Hf2TiVO8 in Pmm2, -1.6% uniaxial strain along [010] by r2SCAN -> maximum first-shell bond length around vanadium 1.979 Å, strain averaged over the two transverse directions 0.517 %
Zr2TiV6Mn3 in Immm, -0.5% uniaxial strain along [001] by r2SCAN -> maximum first-shell bond length around vanadium 3.184 Å, strain averaged over the two transverse directions 0.164 %
Mo1 V11 in Immm, +1.5% [010] uniaxial strain by r2SCAN -> maximum first-shell bond length around vanadium 3.053 Å, strain averaged over the two transverse directions -0.490 %
Fe1 Pt1 Rh1 V1 in Pmmm by PBEsol (remark: doubtful) -> maximum first-shell bond length around vanadium 2.669 Å